Q: What does DFT (r2SCAN) give for a (210)-oriented Ti2CrRh surface in P4/mmm, tetragonal?
A: The vacuum work function is 3.7 eV.

Q: What does DFT (r2SCAN) give for a (01-15)-oriented Y3N2 surface in R-3m, rhombohedral?
A: The vacuum work function is 2.6 eV.

Task: estimate the DFT (r2SCAN) result for the (11-22) surface of ThFe4Co in P-6m2.
Answer: vacuum work function 3.7 eV

Q: What does DFT (r2SCAN) give for a (101)-oriented MnFeSi2 surface in P2_1, monoclinic?
A: The vacuum work function is 5.0 eV.